Simulation summary

Formula & Space group & Case & Method & Theoretical direct gap E$_{g}$,dir [eV] & measured \\
\hline
ordered SnSe$_{0.5}$Te$_{0.5}$ & R$\bar{3}$m, no. 166 & (11$\bar{2}$0) surface, 4.3 Å film & hybrid DFT (HSE06) & 1.586 & - \\
ordered Ga$_{0.5}$Al$_{0.5}$As & P3m1, no. 156 & - & HSE06@PBE & 1.424 & - \\
MoSeTe & P6$_{3}$mc, no. 186 & two-dimensional crystal, 2 layers & PBE0 & 1.658 & - \\
beta-Ga$_{2}$O$_{3}$ & C2/m, no. 12 & (100) surface, 12.1 Å film & HSE06@PBE & 3.649 & bulk Ga2O3 (β, C2/m): smallest direct gap = 4.9 eV (ARPES) \\
HfZrO4 & I-4m2 & (100) surface, 6.0 Å film & DFT-PBEsol & 3.852 & - \\
wurtzite GaAs & - & (10$\bar{1}$0) surface, 7.0 Å film & PBE0@PBE & 2.465 & bulk GaAs (cubic, F-43m): band gap = 1.4 eV (298 K) \\
In$_{2}$S$_{3}$ & R$\bar{3}$c, no. 167 & (0001) surface, 8.8 Å film & HSE06+D3(BJ) & 2.776 & bulk In2S3 (β, I41/amd): smallest direct gap = 2.03 eV (300 K, optical) \\
ordered Sb$_{2}$Se$_{1.5}$Te$_{1.5}$ & Cm, no. 8 & two-dimensional crystal, 3 layers & HSE06@PBE & 0.412 & - \\
HfSn$_{2}$S$_{5}$Se & Cm, no. 8 & two-dimensional crystal, 2 layers & PBE+D3(BJ) & 0.873 & - \\
BiSi2TaO8 & I-4m2 & - & DFT (LDA) & 1.633 & - \\
Ga2Al3As5 & Cm & (11-20) surface, 6.0 Å film & SCAN & 0.684 & - \\
SnPS$_{3}$ & R$\bar{3}$, no. 148 & two-dimensional crystal, 2 layers & PBE0@PBE & 3.170 & - \\